Compound	Space group	Method	Computed E_gap [eV]
Tl2MnAs2S5	Cmce	DFT (r2SCAN)	1.54